* gaseous RuCl3(NH2), name: amidotrichlororuthenium: binary-encounter-Bethe (BEB) theory on G0W0 levels//ωB97X-D3(BJ) (remark: not checked against measurements) peak total electron-impact ionization cross section 19.0 Å², electron energy at the peak of the ionization cross section 71 eV
* orthorhombic Si2N2O [Cmc21, no. 36], nickel substituting for silicon (NiSi), charge 0, spin 2, about C1 symmetry, nucleus: O with 1 Si at 1.60 Å and 1 Ni at 1.77 Å, 1.77 Å from the atom with the most spin: r²SCAN on HSE06 geometries quadrupole coupling eQVzz/h of ¹⁷O -3.61 MHz, net spin on the atom (in its Voronoi cell) 0.253 electrons
* SiH2I adsorbed on Si-terminated Mo3Si(110) precovered with 5.9 I per nm², 1.35 nm² cell: rev-vdW-DF2 net Bader charge on the adsorbate -0.16 e, work function change on adsorption 0.17 eV, highest harmonic wavenumber of the adsorbate 2156 cm-1
* gaseous ScH(tBu)2, name: bis(tert-butyl)hydridoscandium: binary-encounter-Bethe (BEB) theory on Hartree-Fock orbitals with an ωB97M-V threshold (remark: not checked against measurements) total electron-impact ionization cross section at 50 eV 24.7 Å², total electron-impact ionization cross section at 70 eV 26.0 Å², total electron-impact ionization cross section at 100 eV 25.2 Å², total electron-impact ionization cross section at 200 eV 19.8 Å², total electron-impact ionization cross section at 500 eV 11.5 Å², total electron-impact ionization cross section at 1000 eV 6.96 Å²
* bixbyite In2O3, nitrogen–vacancy defect pair (NO–VO), M_tot = 1 μ_B at q = +2, M_tot = 0 μ_B at q = +1, metastable state at q = +2: DFT-HSE06 (remark: one charge is never the lowest (negative U); such barriers missed their lab check, and real ones can be far lower) classical capture barrier from the configuration-coordinate curves (electron capture at charge +2) 0.08 eV, Marcus capture barrier (electron capture at charge +2) 0.15 eV
* Ta(110) clean surface, reaction GaMe3 → GaMe2* + Me* (dissociative adsorption), surface cell area 1.23 nm²: r²SCAN+rVV10 Bader charge of the reacting Ga atom at the transition state 0.59 e, Bader charge of the reacting C atom at the transition state -0.55 e
* pristine RuAl(110), ordered monolayer of the thiol C11H24OS (R-SH → RS* + ½ H2, R = 11-hydroxyundecyl), surface density 3.19 molecules per nm², 2 in each cell: rev-vdW-DF2 (remark: this kind of calculation missed its lab check; r2SCAN+rVV10's magnetism here may be an artefact) monolayer thickness (from the uncoated surface's top atom to the molecules', not counting H) 10.0 Å
* intermediate of hydrolytic Ge-O bond cleavage by water in GeH2(SiH3)-OH (SiGe cluster) in aqueous solution, 3 further explicit waters, in pure water, associative path; at this point: adduct: ωB97M-V/SMD//B3LYP-D4 Ge-O Wiberg bond order (bond to the leaving group) 0.34, intrinsic atomic orbital charge on the central Ge 0.60 e, intrinsic atomic orbital charge on the leaving O -0.72 e
* amorphous SiO2 with 1.4 free OH per nm², reaction Si(CF3COO)4* + 4 H* (on O) → Si vacancy holding 4 H + Si(CF3COO)4(g) at a top Si atom (originally bonded to 4 O), 1.45 nm² cell: r²SCAN+rVV10 (remark: not checked against measurements; a state is an ion pair, not a neutral adsorbed molecule; a state may be metastable; another Si also takes a fifth neighbour, which the equation doesn't show; crowded by its periodic images; one patch of a glass that a learned potential made; the site is in a strained three-membered ring; the surface is metastable, as it has a lower form) desorption energy of the etch product 2.21 eV
* bilayer of a-ZrO2 on top of a-Al2O3, O vacancy (charge 0; 0.9 Å into the amorphous Al2O3 from the interface; nearest its centre are Al at 1.9 Å, Zr at 2.3 Å and O at 2.4 Å) in a stack: PBEsol on HSE06 geometries (remark: atoms' shifts narrowly missed their lab check; one small model of the interface; includes a wider rearrangement of the stack) initial-state Al 2p binding-energy shift caused by the defect (one atom 1.9 Å from the defect's centre) -0.39 eV, initial-state Zr 3d binding-energy shift caused by the defect (one atom 2.3 Å from the defect's centre) -0.20 eV, initial-state O 1s binding-energy shift caused by the defect (one atom 2.4 Å from the defect's centre) 0.45 eV, initial-state O 1s binding-energy shift caused by the defect (one atom 2.8 Å from the defect's centre, the lower in value of 2 sorts there) -0.14 eV, initial-state O 1s binding-energy shift caused by the defect (one atom 2.8 Å from the defect's centre, the higher in value of 2 sorts there) -0.08 eV, initial-state Al 2p binding-energy shift caused by the defect (one atom 2.8 Å from the defect's centre) 0.06 eV
* vacuum-separated HfO2 (111) slab containing 2 cation planes and constructed from the non-centrosymmetric orthorhombic structure (space group Pca2_1), polar axis: c, surface substitution: one O by 2 F, substitutions per face: 4, cell area: 45 Å²: r²SCAN+rVV10 (remark: not checked against measurements; it may have no barrier to the lower form; only metastable) spacing between cation layers 1 and 2 (counted from the polarization's positive face) 3.103 Å
* transition state of the gas-phase ligand metathesis of Ti(CH3)2I2 with Al(CH3)3 yielding Ti(CH3)3I and Al(CH3)2I, reaction path with spin multiplicity 1: ωB97X-D3(BJ) Al-I distance (forming bond) 2.68 Å, Al-I Mayer bond order (forming bond) 0.66